At the evGW0 level, Ga2SiS (I-42d, No. 122) shows a calculated band-gap energy of 2.38 eV.